Computed values

## SrCr2C2 (strontium chromium carbide) (No. 139)
MACE-MPA-0 (machine-learned potential) results
modulus of rigidity (Hill average): 27.56 GPa
E_Hill: 75.93 GPa
C11: 214.0 GPa
C12: 83.68 GPa
C13: 49.49 GPa
C33: 156.2 GPa

## 1T-NiTe2
HSE06 results
near-Fermi-level density of states (DOS, window half-width ≈ 0.2 eV): 0.420 states/eV per atom
mean Fermi velocity ⟨vF⟩: 6.190 10⁵ m/s

## In2Ga3AlAs6 (indium gallium aluminum arsenide) (No. 115)
SG4 results
computed Eg: 0.24 eV

## alpha-PbO2-type TiO2, shear strain of +1.8% between the [001] and [100] directions
r²SCAN results
static dielectric constant κ: 65.4
measured: unstrained TiO2 (rutile, P42/mnm): static permittivity = 96 (293 K, 1 kHz to 100 MHz)

## Sc3GaN4 (scandium gallium nitride) (No. 47), +0.8% biaxial strain parallel to (010)
revTPSS results
computed minimum direct band gap: 0.501 eV

## Hf2MoPd (Fm-3m)
PET-OMat-S (machine-learned potential) results
formation energy from the elements: -0.41 eV per atom

## AlKSbH (No. 160), +1% biaxial strain parallel to (0001)
r²SCAN results
a-axis lattice constant: 4.403 Å
unit-cell edge length c: 18.98 Å
density: 2.952 g/cm3
mean nearest-neighbor separation: 2.200 Å
shortest K–neighbor distance in the first coordination shell: 2.794 Å
maximum distance from K to its first-shell neighbors: 2.794 Å

## Ti4ZnInN2 (titanium zinc indium nitride) (No. 187), -2% [1-100] uniaxial strain
PET-MAD-S 1.6 (machine-learned potential) results
wavenumber of the lowest-lying optical phonon at the Brillouin zone centre (negative if imaginary): 77.68 cm^-1

## Sc3C (R-3c)
GGA-PBEsol results
incompressibility: 84 GPa

## SnGeSeTe (P4mm)
r²SCAN results
formation energy from the elements: -0.20 eV per atom

## TaTe4 (tantalum telluride) (No. 124), shear strain of +2.25% between the [110] and [001] directions
r²SCAN results
wavenumber of the lowest-lying optical phonon at the Brillouin zone centre (negative if imaginary): 47.60 cm^-1

## SnGeSi (No. 156), -2% biaxial strain parallel to (0001)
SevenNet-l3i5 (machine-learned potential) results
volume per atom: 25.4 Å^3/atom